Q: What does r²SCAN+D3(BJ) give for Hf3SnSe3Te5 (P3m1, No. 156) (at 3 GPa)?
A: The volume is 26.7 Å3/atom.

Q: What does Stillinger-Weber (force field) give for ordered ZnS0.75Te0.25 (R3m, No. 160) (at 6 GPa)?
A: The volume is 21.2 Å3/atom.

Q: What does PET-OMat-S (machine-learned potential) give for Rh7Pt (Fmm2)?
A: The G_H is 79.31 GPa, the VRH-averaged elastic modulus E is 215.4 GPa, the ν_VRH is 0.358, the polycrystalline longitudinal sound velocity is 5.195 km/s, the shear sound speed (polycrystalline) is 2.444 km/s and the elastic-constant Debye temperature T_D is 337.3 K.

Task: estimate the PET-OMat-S (machine-learned potential) result for rammelsbergite (nickel diarsenide) (Pnnm, No. 58) ((001) biaxial strain, ε = +0.75%).
Answer: strain energy E_s 0.906 meV/atom and mean in-plane normal stress in the tension-positive convention 1.139 GPa